Simulation summary

When Zr3FeO (space group Pm-3m) is calculated with PET-OMat-S (machine-learned potential) (remark: not the ground state), the longitudinal sound velocity v_l (polycrystalline) is 5.470 km/s, the v_t (polycrystal) is 2.742 km/s and the Debye temperature from elastic constants is 350.4 K.

We ran PET-OMAD-S (machine-learned potential) on CdO (space group Fm-3m) and found that its longitudinal sound velocity v_l (polycrystalline) is 4.975 km/s, its v_t (polycrystal) is 2.439 km/s and its Debye temperature from elastic constants is 347.3 K. In the lab, it shows a Debye temperature of 415 K (cubic).

We ran SevenNet-0 (machine-learned potential) on TiMoZn4 (space group F-43m, No. 216) and found that its longitudinal sound velocity v_l (polycrystalline) is 4.943 km/s, its v_t (polycrystal) is 2.398 km/s and its Debye temperature from elastic constants is 329.7 K.

When ZrNiCu4 (space group F-43m, No. 216) is calculated with PET-OMat-S (machine-learned potential), the longitudinal sound velocity v_l (polycrystalline) is 4.970 km/s, the v_t (polycrystal) is 2.456 km/s and the Debye temperature from elastic constants is 346.6 K.